| crystal | system | method | remark | result |
|---|---|---|---|---|
| reaction Ru(acac)2(CO)₂* → Ru(acac)(CO)₂* + acac* on Ru(101̄5) precovered with 10.6 B per nm² | 1.69 nm² cell, acac: acetylacetonate | r²SCAN+rVV10//rev-vdW-DF2 | the same calculation in rev-vdW-DF2 missed its lab check on clean surfaces' barriers; the surface itself rearranges; the barrier may be too high, as the path starts above the reactants' lowest state; the search may have missed a lower arrangement of the layer; DFT didn't follow the whole path | activation energy from the adsorbed reactant 0.58 eV |
| amorphous-state AlOF | ligand transfer F* + SiHCl(CH3)2 → H* + SiFCl(CH3)2, which hands H to a top Al atom (originally bonded to 4 F and 2 O), cell area 1.39 nm² | r²SCAN+rVV10 | one site of one small amorphous model; the starting site has a lower form | new H–Al bond length in the product 1.57 Å |
| rutile GeO₂, clean (110) surface | ordered monolayer of the phosphonic acid C4H11O3P (R-PO(OH)2 → RPO3H* + H*, R = butyl, H* on a surface anion), molecular coverage 4.2 nm⁻², 3 per periodic cell | optB88-vdW on rev-vdW-DF2 geometries | this kind of calculation missed its lab check; sensitive to the slab's thickness; such changes were mostly too negative; not every molecule is bonded to the surface; protons moved, so the layer isn't quite the equation's product | change in work function after coating, taken as the vacuum-level step with band bending neglected -2.65 eV |
| indium zinc oxide (amorphous, 2 In per 1 Zn) | Zn atom (bonded to 4 O; 2.87 Å from the defect) at interstitial H (charge -1; as a hydroxyl; nearest metals Zn at 2.4 Å, In at 2.5 Å, Zn at 2.8 Å, Zn at 2.8 Å and Zn at 2.9 Å) | LAK on r²SCAN geometries | such values missed their lab check; a learned potential made the glass; it may ionize in a larger cell; metals trap two of the electrons, and in HSE06 such forms are almost never as stable as charge +1; includes a lasting rearrangement of the glass | ⁶⁷Zn quadrupolar coupling constant C_Q 11.7 MHz |
| Al(CH₃)₃ + PH₃ → Al(CH₃)₂(PH₂) + CH₄ (gas-phase protonolysis) | - | ωB97X-D3(BJ) | - | ΔS‡(298 K, 1 bar) relative to separated reactants on the singlet surface -151.4 J/(mol K); ΔZPVE from the separated reactants to the singlet TS 3.6 kJ mol⁻¹ |
| p(2×2)-O on Ir(111) at a quarter monolayer in fcc hollows | band of the antisymmetric deformation of CH3 bonded to C (mixed with the bend of CH bonded to two C and Ru; 2 modes per cell) at the reacting site after the step Ru(EtCp)2 → C14H17Ru* + H* (Ru(EtCp)2 dissociates at a C-H bond of an ethyl's CH3), simulation cell of 1.0 nm² | rev-vdW-DF2 | not checked against measurements; the product may have lower forms | infrared intensity per cell for polarization perpendicular to the surface 0.1 km/mol |
| α-cristobalite SiO2(101) with 4.9 single silanols per nm² | band of the bend of OH bonded to Si (mixed with the Si-O stretch of OH bonded to Si; motion of the slab's own bonds; the 3rd highest in wavenumber of 3 such; 2 modes per cell) at the reacting site before the step Hf-O-H* + TiCl4 → Hf-O-TiCl3* + HCl (earlier: HfCl4 binds at O-H and loses Cl as HCl, then H2O replaces the grafted group's Cl with OH, releasing HCl (three times)), 1.6 nm² cell | DFT-PBEsol | such values missed their lab check in r2SCAN+rVV10 | ω_harm (intensity-weighted mean) 879 cm⁻¹ |
| wurtzite GaN | calcium on the gallium site next to scandium on the gallium site (CaGa–ScGa), charge 0, spin 1/2, about C1 symmetry, nucleus: N with 3 Ga at 1.96 to 1.99 Å and 1 Ca at 2.25 Å, with the most spin | DFT-HSE06 | - | smallest-magnitude principal value of the ¹⁴N hyperfine tensor -7.47 MHz; principal component of A(¹⁴N) with the second-largest magnitude -7.53 MHz; A(¹⁴N) principal value (largest in magnitude) 101 MHz; part of the ¹⁴N hyperfine constant a_iso due to core-electron spin polarization -36.9 MHz |